Calculated properties

| Crystal | Symmetry | Case | Theory | Remark | Surface energy γ [J/m^2] |
|---|---|---|---|---|---|
| GaZnFe4 (110) | C2/m | slab thickness = 10.5 Å | SevenNet-0 (machine-learned potential) | - | 2.07 |
| Bi2YLa (11-20) | R-3m | slab thickness = 9.1 Å | HSE06 | doubtful: it includes the strain energy of another functional's geometry | 0.93 |
| Co6Ti7 (10-11) | R-3m | slab thickness = 8.3 Å | r2SCAN | - | 2.72 |
| VWO4 (100) | Pmn21 | slab thickness = 5.6 Å | HSE06 | doubtful: it includes the strain energy of another functional's geometry | 1.00 |
| Al3GaN2P2 (11-20) | P3m1 | slab thickness = 7.0 Å | PET-OMAD-S (machine-learned potential) | - | 0.61 |
| W3Nb (110) | Fm-3m | slab thickness = 4.5 Å | MS-PBEl | doubtful: it includes the strain energy of another functional's geometry | 3.13 |
| CuTaTi (100) | P4/nmm | slab thickness = 8.0 Å | r2SCAN | - | 2.34 |
| Sr2OTe (110) | Cmcm | slab thickness = 4.1 Å | HISS+SOC | doubtful: it includes the strain energy of another functional's geometry | 0.51 |
| Pd2Ca2Sr (100) | P4/mbm | slab thickness = 3.9 Å | HSE06 | doubtful: it includes the strain energy of another functional's geometry | 0.60 |
| CaHgO2 | P63/mmc | (11-20) surface, 3.6 Å film | SOGGA | doubtful: it includes the strain energy of another functional's geometry | 0.50 |
| Zn2Ag2Ca (100) | I4/mmm | slab thickness = 6.2 Å | PET-MAD-S 1.6 (machine-learned potential) | - | 0.86 |
| PdPt2Ge4 (11-20) | R-3m | slab thickness = 7.9 Å | HSE06 | doubtful: it includes the strain energy of another functional's geometry | 0.98 |